First-principles data

a-HfO2 with a surface OH coverage of 6.7 per nm², reaction O-H* + HfCl4 → O-HfCl3* + HCl at a full inhibitor layer of methanethiol (bound by MeSH + OH* → CH3S* + H2O; 3.3 per nm²), less one molecule per cell,, A = 1.19 nm² per cell / rev-vdW-DF2//r²SCAN+rVV10 (remark: not checked against measurements; one patch of a glass that a learned potential made) / reaction energy from the separated reactants to the separated products: -0.35 eV